copper (space group Fm3̄m, #225), pair of substitutional Ti and P atoms on the Cu sublattice, separated by 2.52 Å, their lattice sites by 2.53 Å, 4 host atoms adjacent to both, 108-site supercell
functional: r²SCAN
minimum P-Cu distance: 2.44 angstrom
off-center displacement of P: 0.07 angstrom